Simulation summary

We ran r2SCAN+U on silver manganese fluoride (AgMnF3) (space group R3m, rhombohedral) and found that its E_form is -2.1 eV/atom.
We ran r2SCAN on intermetallic Ti2ReTc (space group Fm-3m, cubic) and found that its magnetic moment per atom is 0.0 μB per atom.
We ran r2SCAN on lithium niobium oxide (Li7NbO6) (space group P1, triclinic) and found that its average volume per atom is 9 Å³ per atom.
We ran r2SCAN on beryllium niobium nitride (Be2NbN3) (space group P61, hexagonal) and found that its E_form is -1.1 eV/atom.
We ran PBE on nickel beryllium boride (NiBe2B) (space group Pnma, orthorhombic) and found that its G is 100 GPa and its elastic modulus (E) is 253 GPa.
We ran PBE on kalsilite (KAlSiO4) (space group P63, hexagonal) and found that its mass per unit volume is 2.51 g/cm3, its energy relative to the most stable decomposition products is -42 meV per atom and its cohesive energy per atom is 5.82 eV/atom. Experiment gives it a density of 2.6 g/cm³ (kalsilite).
We ran r2SCAN+U on manganese titanium oxide (Mn2TiO5) (space group Cmc21, orthorhombic) and found that its E_form is -2.4 eV/atom.
When AgSbS2 (space group P-1, triclinic) is calculated with r2SCAN+rVV10, the magnetic moment per atom is 0.0 μB per atom.
We ran r2SCAN+rVV10 on tolbachite (CuCl2) (space group C2/m) and found that its energy lowering from the most stable collinear to a spiral spin structure is 1.4 meV per magnetic atom, its real-space periodicity of the spiral magnetic order is 16 Å, its spin-spiral turn angle between the closest neighbors that turn, measured from collinear alignment is 73 deg and its spin-spiral rotation angle per unit length is 223 ° per nm.
When FeB2O4 (space group C2221, orthorhombic) is calculated with r2SCAN+U, the E_form is -2.3 eV/atom.
We ran r2SCAN on V5C2N3 (space group I4/mmm, tetragonal) and found that its mass per unit volume is 6.00 g/cm3, its energy relative to the most stable decomposition products is 112 meV per atom, its cohesive energy per atom is 6.24 eV/atom and its DOS(EF) is 0.46 per eV per atom.
We ran r2SCAN+rVV10 on SrSO4·H2O (space group C2/c, monoclinic) and found that its E_form is -1.9 eV/atom.